When the (001) surface of Ca3In3Sn2 (Cmcm) (16.3 Å film) is calculated with DFT (PBEsol), the density of states within about 0.2 eV of the Fermi level is 0.518 states/eV per atom.
We ran DFT (r2SCAN) on the (11-20) surface plane of Rh3Cu (#187) (film thickness 8.0 Å) and found that its density of states within about 0.2 eV of the Fermi level is 1.342 states/eV per atom.
When Mn2Rh3Sb (#164) is calculated with DFT (PBEsol), the density of states within about 0.2 eV of the Fermi level is 0.615 states/eV per atom, the spin polarisation near the Fermi level is -3.40 %, the shear modulus (Hill average) is 35.32 GPa, the Young's modulus (Hill average) is 99.95 GPa, the elastic constant C11 is 303.9 GPa and the elastic constant C12 is 153.4 GPa.
When the (010) surface of Sr2PdNiAs4 (Amm2) (11.1 Å film) is calculated with DFT (r2SCAN), the density of states within about 0.2 eV of the Fermi level is 0.519 states/eV per atom.
When the (10-10) surface plane of Ba2IrNiZn6 (#166) (film thickness 7.6 Å) is calculated with HISS, the density of states within about 0.2 eV of the Fermi level is 0.354 states/eV per atom.
When Sc3RuAg2 (#123) is calculated with hybrid DFT (HSE06), the density of states within about 0.2 eV of the Fermi level is 0.480 states/eV per atom.
We ran rVV10 on Ga2S2Te (#166) and found that its density of states within about 0.2 eV of the Fermi level is 0.278 states/eV per atom, its elastic constant C11 is 98.56 GPa, its elastic constant C12 is 49.25 GPa, its elastic constant C13 is 20.07 GPa, its elastic constant C33 is 42.24 GPa and its elastic constant C44 is 0.23 GPa.
We ran hybrid DFT (HSE06) on the (11-20) surface plane of Hf3NbN4 (#166) (film thickness 6.3 Å) and found that its density of states within about 0.2 eV of the Fermi level is 0.297 states/eV per atom.
We ran DFT (PBEsol) on UCuGe (#187) and found that its density of states within about 0.2 eV of the Fermi level is 2.543 states/eV per atom, its mean Fermi velocity is 0.850 10⁵ m/s, its spin polarisation near the Fermi level is 72.76 % and its largest spin moment on one atom is 2.043 μB.
We ran DFT (r2SCAN) on a (10-10)-oriented slab of ScZr8 (film thickness ca. 7 Å, Miller–Bravais indices {11-20} in the hexagonal parent, Hf substitution at the outermost Zr positions) and found that its density of states within about 0.2 eV of the Fermi level is 1.719 states/eV per atom.
When the (110) surface plane of Ti3Pt5 (#123) (film thickness 7.0 Å) is calculated with hybrid DFT (HSE06) (remark: doubtful), the density of states within about 0.2 eV of the Fermi level is 0.312 states/eV per atom.
When the (110) surface plane of Ca2Sn2AsP (#99) (film thickness 8.9 Å) is calculated with DFT (PBEsol), the density of states within about 0.2 eV of the Fermi level is 0.220 states/eV per atom.
When the (100) surface plane of Sc5GeTe4 (#87) (film thickness 18.2 Å) is calculated with DFT (PBEsol), the density of states within about 0.2 eV of the Fermi level is 0.561 states/eV per atom.
We ran OFR2 on Pd4Cu3In2 (C2/m) and found that its density of states within about 0.2 eV of the Fermi level is 0.368 states/eV per atom.
We ran hybrid DFT (HSE06) on the (110) surface plane of Sc4FeAl3 (#123) (film thickness 11.3 Å) and found that its density of states within about 0.2 eV of the Fermi level is 0.485 states/eV per atom.
We ran hybrid DFT (HSE06) on a sheet of NbCr2Se6 (C2/m) (1 layer) and found that its density of states within about 0.2 eV of the Fermi level is 0.194 states/eV per atom, its spin polarisation near the Fermi level is 31.05 % and its largest spin moment on one atom is 3.022 μB.
When the (001) surface plane of Zr3Al2O (#213) (film thickness 3.7 Å) is calculated with r²SCAN+rVV10, the density of states within about 0.2 eV of the Fermi level is 0.841 states/eV per atom.
When the (101) surface plane of Sr4SnP (#123) (film thickness 17.4 Å) is calculated with DFT (r2SCAN), the density of states within about 0.2 eV of the Fermi level is 0.466 states/eV per atom.
We ran r²SCAN+SOC on the (110) surface of TiW3 (Fm-3m) (8.9 Å film) and found that its density of states within about 0.2 eV of the Fermi level is 0.877 states/eV per atom.
We ran DFT (r2SCAN) on Pd4Au3Al (I4/mmm) and found that its density of states within about 0.2 eV of the Fermi level is 0.191 states/eV per atom.
We ran optB88-vdW on the (010) surface plane of Sc6Au5Ga (#65) (film thickness 21.4 Å) (remark: doubtful) and found that its density of states within about 0.2 eV of the Fermi level is 0.735 states/eV per atom.
When Ru5Ni3 (#187) is calculated with GAM, the density of states within about 0.2 eV of the Fermi level is 1.248 states/eV per atom.
When the (101) surface plane of Zr5Mo (#123) (film thickness 6.4 Å) is calculated with hybrid DFT (HSE06), the density of states within about 0.2 eV of the Fermi level is 0.805 states/eV per atom.
When the (11-20) surface plane of RhCo (#164) (film thickness 7.8 Å) is calculated with hybrid DFT (HSE06), the density of states within about 0.2 eV of the Fermi level is 0.402 states/eV per atom, the spin polarisation near the Fermi level is -46.34 % and the largest spin moment on one atom is 2.305 μB.
We ran hybrid DFT (HSE06) on PtCu2Al2 (#156) and found that its density of states within about 0.2 eV of the Fermi level is 0.268 states/eV per atom.
We ran AM05 on BaLa2Se3 (P-3m1) and found that its density of states within about 0.2 eV of the Fermi level is 0.447 states/eV per atom.
When the (110) surface plane of Nb4RhPt3 (#123) (film thickness 9.9 Å) is calculated with DFT (PBEsol), the density of states within about 0.2 eV of the Fermi level is 0.922 states/eV per atom.
We ran HISS on the (11-20) surface of Ru3Ni (P-6m2) (6.7 Å film) and found that its density of states within about 0.2 eV of the Fermi level is 0.663 states/eV per atom.
We ran DFT (PBEsol) on the (100) surface plane of WFe2Ni (#119) (film thickness 7.2 Å) and found that its density of states within about 0.2 eV of the Fermi level is 1.183 states/eV per atom, its spin polarisation near the Fermi level is -22.63 % and its largest spin moment on one atom is 2.624 μB.
We ran DFT (LDA) on the (11-20) surface plane of NiPt (#156) (film thickness 6.7 Å) and found that its density of states within about 0.2 eV of the Fermi level is 1.815 states/eV per atom, its spin polarisation near the Fermi level is -51.39 % and its largest spin moment on one atom is 0.864 μB.
We ran r²SCAN+rVV10 on the (001) surface plane of Zr2N (#141) (film thickness 11.9 Å) and found that its density of states within about 0.2 eV of the Fermi level is 0.477 states/eV per atom.
We ran r²SCAN+rVV10 on the (001) surface plane of Sc3Ag2Ga4 (#12) (film thickness 14.5 Å) and found that its density of states within about 0.2 eV of the Fermi level is 0.475 states/eV per atom.